Computed values

GGA-PBEsol run on Co2C (Pnnm) finished: density of states within about 0.4 eV of the Fermi energy = 1.035 states/eV per atom
r²SCAN run on hexagonal FeGe (No. 191) finished: density of states within about 0.4 eV of the Fermi energy = 0.540 states/eV per atom, spin polarization ratio near the Fermi energy = -6.42 %, largest atomic spin magnetic moment = 2.389 μB [measured: ordered moment = 1.67 μB (hexagonal, for Fe, 4.2 K)]
SG4 run on Hf2ZnN (Cmcm) finished: density of states within about 0.4 eV of the Fermi energy = 0.397 states/eV per atom
MS-PBEl run on MgAgHf2Zr2Pd2 (No. 99), 2:2 superlattice finished: density of states within about 0.4 eV of the Fermi energy = 0.548 states/eV per atom
WC run on VPdPt (No. 47), 1:1 superlattice finished: density of states within about 0.4 eV of the Fermi energy = 0.782 states/eV per atom
BLYP run on Al3BiTe2 (No. 139) finished: density of states within about 0.4 eV of the Fermi energy = 0.342 states/eV per atom
r2SCAN+SOC run on YGe3 (No. 63) finished: density of states within about 0.4 eV of the Fermi energy = 0.301 states/eV per atom
r²SCAN run on LaZr2Si (No. 63) finished: density of states within about 0.4 eV of the Fermi energy = 1.098 states/eV per atom